compound & space group & system & functional & result \\
\hline
TaVSe5 & I4mm & at 8 gigapascals & r²SCAN & electronic DOS in a window of about ±0.2 eV centered on the Fermi energy 0.528 states/eV per atom \\
Ti2V2Si3Pd & Pm & - & PBE & crystal density 5.458 g cm⁻³; average nearest-neighbor distance 2.473 angstrom; lattice parameter along the a axis 5.139 angstrom; b-axis lattice constant 3.625 angstrom; c-axis length 6.350 angstrom; β angle of the conventional unit cell 93.25 ° \\